Computed values

Within hybrid DFT (HSE06), triclinic RuP2O7(010) (P-1, no. 2) (PO termination above O and O, from the bulk band edges) is found to have a CBM depth below vacuum of 6.30 eV.

Within hybrid DFT (HSE06), triclinic C5H10N7NaO2(101) (P-1, no. 2) (H (out of NaH) termination above O (out of H2O), 2 H (out of H2O), N, CN, Na (out of NaH) and N, from the bulk band edges) is found to have a CBM depth below vacuum of 0.66 eV.

triclinic gadolinium pyrosilicate(01-1) (P-1, no. 2) (3 O termination above O, from the bulk band edges) was studied in DFT (r2SCAN), where its CBM depth below vacuum equals 3.16 eV.

Within hybrid DFT (HSE06), monoclinic LiYSiO4(001) (P2_1/c, no. 14) (a half layer of O termination above O, from the bulk band edges) is found to have a CBM depth below vacuum of 1.66 eV.

orthorhombic MgTa2N4(100) (Cmcm, no. 63) (0.5 N (out of MgTa2N4) termination above MgTa2N3.5 (out of MgTa2N4) and MgTa2N4, from the bulk band edges) was studied in hybrid DFT (HSE06), where its CBM depth below vacuum equals 5.39 eV.

monoclinic Zn2Ti3O8(100) (C2/m, no. 12) (Zn termination above 4 O, from the bulk band edges) was studied in DFT (r2SCAN), where its CBM depth below vacuum equals 4.17 eV.

Within hybrid DFT (HSE06), the (110) surface of Ag2AlBSe4 (I-4) (ending in Se over AgB, from the bulk band edges) is found to have a CBM depth below vacuum of 3.77 eV.

Within hybrid DFT (HSE06), rhombohedral Sr7CaPt2O12(10-11) (R32, no. 155) (O termination above 2 Sr, from the bulk band edges) is found to have a CBM depth below vacuum of -0.33 eV.

orthorhombic PtSnSe(010) (Pca2_1, no. 29) (Se termination above Pt, from the bulk band edges) was studied in hybrid DFT (HSE06), where its CBM depth below vacuum equals 5.12 eV.

orthorhombic BaF3(010) (Pmmn, no. 59) (F termination above BaF, from the bulk band edges) was studied in DFT (r2SCAN), where its CBM depth below vacuum equals 6.25 eV.

Within r2SCAN+U, the (10-1) surface of AgMo3O6(PO4)2 (P21/m) (ending in O over MoO3, from the bulk band edges) is found to have a CBM depth below vacuum of 5.26 eV.

alpha-sodium hexafluoroarsenate(10-14) (F termination above F, from the bulk band edges) was studied in DFT (r2SCAN), where its CBM depth below vacuum equals 3.80 eV.